Computed values

Formula & Case & Method & Remark & Result \\
\hline
Pd substituting for Ti at the TiSi(111)/Si(001) interface & at a coverage of 0.56 × 10¹⁴ atoms cm⁻² & r2SCAN & another sort of site lies lower; an idealized interface; this method failed its lab check & segregation energy from bulk TiSi -0.95 eV; change in electron barrier height upon doping 0.03 eV \\
P4/mmm NbRu(101) on Aea2 Si2CN4(100) & - & r2SCAN+rVV10 with HSE06 band edges & this method failed a lab check: a barrier's change between two metals on one substrate & electron barrier height 2.87 eV; hole barrier height 2.90 eV \\